Calculated properties

amorphous WO$_3$ surface bearing 4.1 OH groups per square nanometer, a model of the native oxide on W metal, reaction MoCl5 → MoCl4* + Cl* at a full inhibitor layer of acetic acid (bound by AcOH + OH* → C2H3O2* + H2O; 3.4 per nm²), 1.46 nm² surface unit cell by rev-vdW-DF2//r²SCAN+rVV10 (remark: not checked against measurements; one patch of a glass that a learned potential made) => transition-state energy relative to the separated reactants -0.46 eV, activation energy E$_a$ referenced to the adsorbed state 0.51 eV, change in transition-state energy on inhibition, inhibited minus uninhibited, most favourable site on each surface 0.09 eV, reaction energy to the adsorbed products, relative to the separated reactants -1.15 eV
hydroxylated monoclinic HfO2(-111), with 2.3 terminal OH and 2.3 bridging OH per nm², reaction O-H* + Ru(EtCp)2 → O-Ru(EtCp)* + EtCpH (Ru(EtCp)2 = bis(ethylcyclopentadienyl)ruthenium) at a full inhibitor layer of aniline (bound by aniline + OH* → C6H6N* + H2O; 4.6 per nm²), less one molecule per cell,, 1.31 nm² cell, gas at 10 Pa by transition-state theory on optB88-vdW//r²SCAN+rVV10 (remark: not checked against measurements; from a constrained structure, not a true saddle; the final products' energy is unknown; with estimated vibrations) => log10 of the net rate per site in s⁻¹ at 150 °C, ignoring competing reactions -65.2, log10 of the net rate per site in s⁻¹ at 250 °C, ignoring competing reactions -53.0, log10 of the net rate per site in s⁻¹ at 350 °C, ignoring competing reactions -44.6
bare Cu(111), reaction Co(CO)3(NO) → Co(CO)3* + NO* at a full inhibitor layer of butanethiol (bound by BuSH → C4H9S* + ½ H2; 6.1 per nm²), 1.48 nm² cell by r²SCAN+rVV10 (remark: not checked against measurements; from a constrained structure, not a true saddle; the inhibitors move aside, over an unknown barrier) => transition-state energy relative to the separated reactants 2.77 eV, activation energy E$_a$ referenced to the adsorbed state 3.09 eV, change in transition-state energy on inhibition, inhibited minus uninhibited, most favourable site on each surface 3.53 eV
amorphous Al$_2$O$_3$ surface with an OH density of 7.2 nm⁻², bis(acetylacetonato)dioxomolybdenum adsorbed on a full inhibitor layer of (dimethylamino)trimethylsilane (bound by SiMe3(NMe2) + H* → SiC3H9* + C2H7N; 2.7 per nm²), 1.11 nm² surface unit cell by rev-vdW-DF2//r²SCAN+rVV10 (remark: not checked against measurements; one patch of a glass that a learned potential made; the slab has a lower form) => energy change on adsorption of the intact molecule (negative if bound) -0.76 eV
clean ruthenium (10$\bar{1}$0) surface, reaction Hf(NMe2)4 → Hf(NMe2)3* + NMe2* (Hf(NMe2)4 = tetrakis(dimethylamido)hafnium) at a full inhibitor layer of aniline (bound by aniline → C6H6N* + ½ H2; 3.3 per nm²), 0.92 nm² surface unit cell by r²SCAN+rVV10 (remark: not checked against measurements; crowded by its periodic images; r2SCAN+rVV10's magnetism here may be an artefact; the inhibitors move aside, over an unknown barrier) => activation energy E$_a$ referenced to the adsorbed state 2.80 eV
bare W(110), reaction [C8H17S]* + MoCl5 → Cl* + [C8H17S]MoCl4* at a full inhibitor layer of 1-octanethiol (bound by OctSH → C8H17S* + ½ H2; 6.1 per nm²), less one molecule per cell,, 1.48 nm² cell by rev-vdW-DF2//r²SCAN+rVV10 (remark: not checked against measurements) => reaction energy to the adsorbed products, relative to the separated reactants -3.47 eV
SiO$_2$(101) (α-cristobalite, 4.9 single SiOH/nm²), reaction Mo(CO)6 → Mo(CO)5* + CO, supercell area 1.63 nm², p$_{gas}$ = 10 Pa by transition-state theory on optB88-vdW//r²SCAN+rVV10 (remark: r2SCAN+rVV10 missed its lab check on sticking probabilities) => log10 of the net rate per site in s⁻¹ at 150 °C, ignoring competing reactions -8.0, log10 of the net rate per site in s⁻¹ at 250 °C, ignoring competing reactions -6.4, log10 of the net rate per site in s⁻¹ at 350 °C, ignoring competing reactions -5.3, log10 of the net rate per site in s⁻¹ at 450 °C, ignoring competing reactions -4.5
clean (100)-oriented TiN surface, reaction C2H5O* → C2H4 + O* + H* at a full inhibitor layer of ethanol (bound by EtOH → C2H5O* + ½ H2; 6.7 per nm²), 1.78 nm² surface unit cell by transition-state theory on rev-vdW-DF2//r²SCAN+rVV10 (remark: r2SCAN+rVV10 missed its lab check on layers' densities and losses; with estimated vibrations) => Arrhenius E$_a$ of the forward reaction at 250 °C 2.07 eV, log10[k₊ (s⁻¹)] for the forward reaction at 250 °C -7.1, log10 k$_r$ (reverse reaction, k$_r$ in s⁻¹) at 250 °C 8.6